Computed values

HfTi3C2N2 in Pmmm by r2SCAN => N(E) within ~0.2 eV of E_F 0.275 states/eV per atom
NaLuSe2 in R-3m, on the lattice of NaGdSe2 by PBEsol => avg. NN distance r_NN 2.889 Å, ⟨d⟩ from the Lu site to its 6 NNs 2.833 Å
YAlSi2 in P-3m1 by r2SCAN+SOC => N(E) within ~0.2 eV of E_F 0.247 states/eV per atom
hexagonal chromium molybdenum vanadium nitride (Cr2MoVN4) in P-6m2, #187, ordered, space group P-6m2, 9% unlike pairs by PBEsol => N(E) within ~0.4 eV of E_F 0.561 states/eV per atom, energy measured from that of the P-6m2 ordering with an unlike-pair fraction of 18% 18.47 meV per atom
Y2CoRu2 in Immm by PBEsol => ΔH_f -0.2 eV per atom
tetragonal TaRu8 intermetallic in I4/mmm, #139, +1% [001] uniaxial strain by LDA => N(E) within ~0.2 eV of E_F 1.153 states/eV per atom
cubic ScNi4Zn intermetallic in F-43m, #216, ε_biax = -0.75% in the (001) plane by HISS => N(E) within ~0.2 eV of E_F 0.363 states/eV per atom, E_strained − E_unstrained 1.037 meV per atom, mean biaxial stress (tension positive) -1.802 GPa
Ta4TiC5 in R-3m by PET-OMat-S (machine-learned potential) => bulk modulus B_0 300 GPa
cubic MgCo2 intermetallic in Fd-3m, #227, FM configuration by r2SCAN => cell volume per atom 13 Å³ per atom
tetragonal yttrium scandium selenide (YScSe) in P4/nmm, #129 by PBEsol => N(E) within ~0.2 eV of E_F 0.796 states/eV per atom, Voigt–Reuss–Hill shear modulus 48.77 GPa, Young's modulus E in the Hill approximation 121.7 GPa, elastic stiffness constant C11 126.5 GPa, elastic stiffness constant C12 73.36 GPa, elastic stiffness constant C13 43.80 GPa
orthorhombic silver oxide (Ag2O3) in Fdd2, #43, ε_biax = -2% in the (100) plane by HSE06 => calculated minimum direct band gap 1.956 eV
triclinic IBrCl2 in P-1, #2 by vdW-DF-C09 => average electron effective mass 0.45 m₀
tetragonal FeRh4ZnPb2 intermetallic in P4/mmm, #123 by LDA => magnetic moment per atom 0.5 Bohr magnetons per atom
rhombohedral bismuth rhodium fluoride (BiRhF6) in R-3, #148 by MS-PBEl => ΔH_f -1.9 eV per atom
A15 Nb3Sn in Pm-3n, +3% biaxial strain in the (001) plane by PBEsol (remark: doubtful) => E_strained − E_unstrained 20.95 meV per atom
orthorhombic Fe2CoNi4 intermetallic in Imm2, #44 by PBEsol => cell volume per atom 11 Å³ per atom
hexagonal tungsten niobium selenide (WNb3Se8) in P-6m2, #187 by LAK (remark: doubtful: it includes the strain energy of another functional's geometry) => ΔH_f -0.8 eV per atom
Lu2RhCuGe4 in Amm2, -3% uniaxial strain along [010], other dimensions held by PBEsol => N(E) within ~0.2 eV of E_F 0.293 states/eV per atom, E_strained − E_unstrained 6.762 meV per atom, uniaxial stress (tension positive) -4.120 GPa
Cs3Na3Bi2 in P3m1 by MACE-MPA-0 (machine-learned potential) => cell volume per atom 48 Å³ per atom
tetragonal TaMnPt6 intermetallic in P4/mmm, #123 by r2SCAN => calculated band-gap energy 0.0 eV
Ce2CoNiN in P4/mmm by PBEsol => ΔH_f -0.6 eV per atom
rhombohedral indium gallium aluminum phosphide (In5GaAlP7) in R3m, #160, ε_biax = +1.2% in the (0001) plane by r2SCAN => strain perpendicular to the (0001) plane -0.658 %
ZrMoS2Te2 in P3m1 by r2SCAN+D3(BJ) => cell volume per atom 24 Å³ per atom
VPtSe3Te in Cm, +1% biaxial strain in the (100) plane by r2SCAN+D3(BJ) => magnetic moment per atom 0.2 Bohr magnetons per atom